Computed values

1. bare MgO(100), one impact of a neutral 25 eV Ar atom, incident along the normal, aimed at a point 0.1 Å from the highest atom, which is O, on a line that passes 0.09 Å from O at the top and 0.10 Å from Mg 2.1 Å below the top, slab at 0 K: r2SCAN molecular dynamics (remark: one trajectory, not a mean) max. Ar depth relative to the highest host atom (positive below, negative above) -0.67 angstrom, r_min(projectile–Mg) over the trajectory 2.20 angstrom, r_min(projectile–O) over the trajectory 1.63 angstrom
2. fluorinated monoclinic HfO2(-111) surface with 18.3 F atoms per nm², one impact of a neutral 75 eV Ar atom, incident along the normal, aimed at a point 0.1 Å from the middle of the widest gap between the top atoms, on a line that passes 1.73 Å from F 1.0 Å above the top and 1.85 Å from F 0.3 Å above the top, slab at 0 K: r2SCAN molecular dynamics (remark: one trajectory, not a mean) max. Ar depth relative to the highest host atom (positive below, negative above) -0.65 angstrom, r_min(projectile–F) over the trajectory 1.51 angstrom, r_min(projectile–Hf) over the trajectory 1.31 angstrom, r_min(projectile–O) over the trajectory 1.87 angstrom, maximum recoil energy Er,max of O slab atoms 1.44 eV, maximum recoil energy Er,max of Hf slab atoms 27.76 eV